DFT results

compound	system	method	remark	ΔΔE_TS (covered − clean, each vs. gas phase) [eV]
H<sub>2</sub>O* dissociation to OH* + H* on CO/Ir(111) with 7.8 CO species/nm²	surface cell area 1.03 nm²	RPBE//rev-vdW-DF2	the layer rearranges into a higher form than its reference, and a lower one may exist; it binds differently on the clean surface	0.60
the reaction H2O* → OH* + H* on Ru(10-15) precovered with 1.2 chd per nm²	1.69 nm² cell, chd: 1,3-cyclohexadiene	optB88-vdW//rev-vdW-DF2	the same calculation in rev-vdW-DF2 missed its lab check on clean surfaces' barriers; the clean surface's cell may differ in width	0.24
RhCl3* → RhCl2* + Cl* on Rh(111) precovered with 9.9 O/nm²	slab cell with a surface area of 1.01 nm²	r2SCAN+rVV10//rev-vdW-DF2	the same calculation in rev-vdW-DF2 missed its lab check on clean surfaces' barriers; the layer rearranges into a higher form than its reference, and a lower one may exist; the search may have missed a lower arrangement of the layer; the slab's lower magnetic state isn't used; the clean surface's value is doubtful	2.93
the reaction CHC* → CH* + C* on Ru/Si-terminated CsCl-type RuSi(110) precovered with 14.4 Si per nm²	0.97 nm² cell	optB88-vdW//rev-vdW-DF2	the same calculation in rev-vdW-DF2 missed its lab check on clean surfaces' barriers; the surface itself rearranges	-0.02
reaction Ni(iPr-dad)2* → Ni(CH3CH(CH3)NCHCHNC(CH3)CH3)(iPr-dad)* + H* on Ni/Si-terminated NiSi(111) precovered with 0.6 iPr-dad per nm²	1.54 nm² cell, iPr-dad: 1,4-diisopropyl-1,4-diazabutadiene	optB88-vdW//rev-vdW-DF2	the same calculation in rev-vdW-DF2 missed its lab check on clean surfaces' barriers	0.96
the reaction MoO2F2* → MoOF2* + O* on Mo(110) precovered with 14.3 Al per nm²	1.12 nm² cell	rev-vdW-DF2	this method missed its lab check on clean surfaces' barriers; the clean surface was searched harder than the layer	0.98
the reaction Co(acac)2* → Co(acac)* + acac* on Si-terminated CoSi2(111) precovered with 2.7 acac per nm²	1.49 nm² cell, acac: acetylacetonate	r2SCAN+rVV10//rev-vdW-DF2	the same calculation in rev-vdW-DF2 missed its lab check on clean surfaces' barriers; the barrier may be far too high, as the path may not begin at the reactant's lowest pose; the layer rearranges into a higher form than its reference, and a lower one may exist; the search may have missed a lower arrangement of the layer; may be bound too weakly, as this method favours another spin; it binds differently on the clean surface	2.36
the reaction SiH2I2* → SiH2I* + I* on Co/Si-terminated CoSi(100) precovered with 3.2 Me-amd per nm²	1.56 nm² cell, Me-amd: N,N'-dimethylacetamidinate	optB88-vdW//rev-vdW-DF2	the same calculation in rev-vdW-DF2 missed its lab check on clean surfaces' barriers; the layer has a lower arrangement that the search missed; the saddle has no imaginary mode on a rigid slab; the saddle is mainly another motion than the bond's breaking; it binds differently on the clean surface; the clean surface's cell may differ in width	2.03
dissociative step Si<sub>2</sub>H<sub>6</sub>* → 2 SiH<sub>3</sub>* on the Si-terminated Mo<sub>3</sub>Si(110) slab precovered to 7.4 Br nm⁻²	surface cell area 1.35 nm²	rev-vdW-DF2	this method missed its lab check on clean surfaces' barriers; the saddle has no imaginary mode on a rigid slab; the layer rearranges into a higher form than its reference, and a lower one may exist; the saddle is mainly another motion than the bond's breaking; it binds differently on the clean surface; the clean surface's value is doubtful	4.47
elementary step Ni(CO)<sub>4</sub>* → Ni(CO)<sub>3</sub>* + CO* on the Al/Ni termination of NiAl(110) in the presence of 22.4 preadsorbed Ni atoms/nm²	surface cell area 0.94 nm²	optB88-vdW//rev-vdW-DF2	the same calculation in rev-vdW-DF2 missed its lab check on clean surfaces' barriers; the clean surface was searched harder than the layer; the clean surface's value is doubtful	-0.61
reaction Al(N(CH<sub>3</sub>)<sub>2</sub>)3* → Al(N(CH<sub>3</sub>)<sub>2</sub>)2* + N(CH<sub>3</sub>)<sub>2</sub>* on Al-terminated RuAl(100) precovered with 5.0 Cl per nm²	surface cell area 1.61 nm²	optB88-vdW//rev-vdW-DF2	the same calculation in rev-vdW-DF2 missed its lab check on clean surfaces' barriers; the layer rearranges into a higher form than its reference, and a lower one may exist; it binds differently on the clean surface	0.14
reaction Mo((CH3)3CN)2(N(CH3)2)2* → Mo(CH3C(CH2)(CH3)N)((CH3)3CN)(N(CH3)2)2* + H* on Si-terminated tetragonal MoSi2(112) precovered with 1.8 (CH3)3CN per nm²	surface cell area 1.65 nm²	optB88-vdW//rev-vdW-DF2	the same calculation in rev-vdW-DF2 missed its lab check on clean surfaces' barriers; the surface itself rearranges; it binds differently on the clean surface	1.46
the reaction SiH3Cl* → SiH3* + Cl* on Si-terminated NbSi2(10-12) precovered with 13.7 Si per nm²	1.53 nm² cell	optB88-vdW//rev-vdW-DF2	the same calculation in rev-vdW-DF2 missed its lab check on clean surfaces' barriers; the layer has a lower arrangement that the search missed; it binds differently on the clean surface	0.72
reaction SiH3N(CH3)2* → N(CH3)2* + SiH3* on Si-terminated TaSi2(10-12) precovered with 3.9 N(CH3)2 per nm²	surface cell area 1.53 nm²	rev-vdW-DF2	this method missed its lab check on clean surfaces' barriers; the barrier may be far too high, as the path may not begin at the reactant's lowest pose; the layer rearranges into a higher form than its reference, and a lower one may exist; a lower path, on which other bonds change too, may exist; it binds differently on the clean surface	2.12
reaction AlI3* → AlI2* + I* on Al-terminated γ-TiAl(110) precovered with 4.4 N(CH3)2 per nm²	surface cell area 1.37 nm²	RPBE//rev-vdW-DF2	the saddle has no imaginary mode on a rigid slab; the layer rearranges into a higher form than its reference, and a lower one may exist; the clean surface's value is doubtful; it binds differently on the clean surface	3.74
loss of one CH<sub>3</sub>CH(CH<sub>3</sub>)O ligand from adsorbed Ti(CH<sub>3</sub>CH(CH<sub>3</sub>)O)4 to give adsorbed Ti(CH<sub>3</sub>CH(CH<sub>3</sub>)O)3 and adsorbed CH<sub>3</sub>CH(CH<sub>3</sub>)O on Si-terminated TiSi<sub>2</sub>(111) in the C54 structure, carrying 7.7 Cl per nm²	surface cell area 1.82 nm²	r2SCAN+rVV10//rev-vdW-DF2	the same calculation in rev-vdW-DF2 missed its lab check on clean surfaces' barriers; the surface itself rearranges; the layer rearranges into a higher form than its reference, and a lower one may exist; may include a further rebuilding of the surface; it binds differently on the clean surface	0.69
the reaction H2* → 2 H* on Al/Ir-terminated IrAl(110) precovered with 8.8 Cl per nm²	1.02 nm² cell	rev-vdW-DF2	this method missed its lab check on clean surfaces' barriers; the barrier may be too low, as DFT didn't follow the whole path; the clean surface's value is doubtful; it binds differently on the clean surface	1.47
reaction Ni(CH2CHCH2)(Cp)* → Ni(Cp)* + CH2CHCH2* on Si-terminated NiSi2(111) precovered with 7.8 Cl per nm²	surface cell area 1.15 nm²	rev-vdW-DF2	this method missed its lab check on clean surfaces' barriers; the surface itself rearranges; the layer rearranges into a higher form than its reference, and a lower one may exist; it binds differently on the clean surface	2.56